1. HfO2(-111) (monoclinic, clean surface), surface Hf atom (bonded to 5 O, and to F of the adsorbate; 1.0 Å below the adsorbate-free surface's top heavy atom) beside the adsorbed product of the step WF5* → WF4* + F* (earlier: WF6 dissociates at its bond to F), coverage 0.76 per nm²: r²SCAN ΔSCF on r²SCAN+rVV10 geometries (remark: its lab check passed, but had no case like this; the product may have lower forms; less sure for a transition metal in a compound) Hf 4f7/2 core-level shift with respect to the substrate line 0.45 eV, Hf 4f7/2 core-level shift excluding final-state screening, relative to the same line of the substrate 0.28 eV, final-state component of the Hf 4f7/2 CLS (referenced to the substrate line) 0.17 eV